Formula  System  Method  Remark  Energy of the final state relative to the neutral passivated site alone and H2S in the gas [eV]
Si dangling bond back-bonded to two Si and one O near the interface of the HfO2/SiO2/Si(001) stack  0.5 Å into the Si from interface 4, the lower (001) face of Si against SiO2, total charge 0, reaction: Si-H + H2S → Si-SH + H2  HISS  one path at one site in one model; the products have a lower arrangement; not checked against measurements  0.24